[DFT-LDA] GaB5N3P3 (P3m1), at 3 GPa: density of states within about 0.4 eV of the Fermi energy = 0.102 states/eV per atom
[DFT (PBE)] TaNbW2As8 (Cm): density of states within about 0.4 eV of the Fermi energy = 0.343 states/eV per atom
[DFT (PBE)] CoNi3Si8 (Cmmm), +3% biaxial strain in the (001) plane: density of states within about 0.4 eV of the Fermi energy = 0.257 states/eV per atom, E(ε) − E(0) = 19.74 meV atom⁻¹, avg. in-plane stress (+ = tension) = 7.452 GPa
[DFT (PBE)] FeGe2 (Fmmm), at 10 GPa: density of states within about 0.4 eV of the Fermi energy = 0.446 states/eV per atom, largest single-site spin moment (m_max) = 1.179 Bohr magnetons; vs experimental value: FeGe2 (I4/mcm) at ambient pressure: ordered moment 1 μB (for Fe, 4.2 K, approximate)
[TPSS] Mg5HgO6 (Cmmm, #65): density of states within about 0.4 eV of the Fermi energy = 0.022 states/eV per atom
[DFT-LDA] Pb2Si2CGe3 (Cmm2): density of states within about 0.4 eV of the Fermi energy = 0.103 states/eV per atom
[SCAN] Sr4Bi3 (I-43d, #220) (remark: doubtful: the average over energy may be far from the value at the Fermi level itself, and can even change the other way): density of states within about 0.4 eV of the Fermi energy = 0.516 states/eV per atom
[DFT (PBE)] Al4Cr3C6 (R-3m, #166), fixed Al4Ta3C6 cell: density of states within about 0.4 eV of the Fermi energy = 0.386 states/eV per atom, near-E_F spin polarization = 45.62 %, largest single-site spin moment (m_max) = 2.215 Bohr magnetons
[DFT (r2SCAN)] HfWO4 (Pmn21), +1.2% biaxial strain in the (001) plane: density of states within about 0.4 eV of the Fermi energy = 0.382 states/eV per atom
[RPBE] Mn5Si3 (P6_3/mcm, #193), uniaxial ε_[11-20] = +2%, ε_⊥ = 0: density of states within about 0.4 eV of the Fermi energy = 1.179 states/eV per atom
[DFT-LDA] Ta2WMoSe8 (P3m1, #156), uniaxial strain ε = -1.5% along [11-20]: density of states within about 0.4 eV of the Fermi energy = 0.363 states/eV per atom
[DFT (r2SCAN)] CoPdSi (P-62m), spins alternating (0001) planes: density of states within about 0.4 eV of the Fermi energy = 0.491 states/eV per atom, largest single-site spin moment (m_max) = 1.255 Bohr magnetons
[DFT (r2SCAN)] LiNb2O4 (Fd-3m): density of states within about 0.4 eV of the Fermi energy = 0.426 states/eV per atom
[DFT (r2SCAN)] InB2As3 (Cmc2_1, #36), under 16 GPa: density of states within about 0.4 eV of the Fermi energy = 0.195 states/eV per atom
[DFT (PBE)] Zn3Al2Ge3N8 (Cmm2, #35), +1.5% isotropic strain within the (001) plane: density of states within about 0.4 eV of the Fermi energy = 0.022 states/eV per atom
[vdW-DF] Co3PtNi4Si4 (Pm, #6), under +3.6% shear between [010] and [100]: density of states within about 0.4 eV of the Fermi energy = 0.624 states/eV per atom
[DFT (r2SCAN)] TaNb3W4Mo4 (Cm, #8), uniaxial strain ε = -3% along [100] (remark: doubtful: the k-mesh, or the interpolation on it, may be too coarse): density of states within about 0.4 eV of the Fermi energy = 0.524 states/eV per atom
[r²SCAN+rVV10] TiMo2ReS8 (P3m1, #156) (remark: doubtful): density of states within about 0.4 eV of the Fermi energy = 0.248 states/eV per atom, near-E_F spin polarization = 43.45 %
[DFT (PBE)] Na3Fe3NiO8 (R-3m, #166), +0.8% isotropic strain within the (0001) plane (remark: doubtful): density of states within about 0.4 eV of the Fermi energy = 0.536 states/eV per atom, near-E_F spin polarization = -97.24 %, largest single-site spin moment (m_max) = 1.214 Bohr magnetons
[DFT-LDA] Bi8Se3Te (P3m1, #156): density of states within about 0.4 eV of the Fermi energy = 0.489 states/eV per atom
[DFT (PBE)] RhCo (R-3m): density of states within about 0.4 eV of the Fermi energy = 1.433 states/eV per atom, near-E_F spin polarization = -28.54 %, largest single-site spin moment (m_max) = 1.866 Bohr magnetons
[DFT (r2SCAN)] ZrTi2N3 (P-3m1, #164), P3m1 ordered phase, 17% dissimilar pairs: density of states within about 0.4 eV of the Fermi energy = 0.356 states/eV per atom
[DFT (PBEsol)] PtSi5C5Sn (P3m1, #156): density of states within about 0.4 eV of the Fermi energy = 0.121 states/eV per atom
[DFT-LDA] Pt4Se5Te3 (P3m1, #156): density of states within about 0.4 eV of the Fermi energy = 0.347 states/eV per atom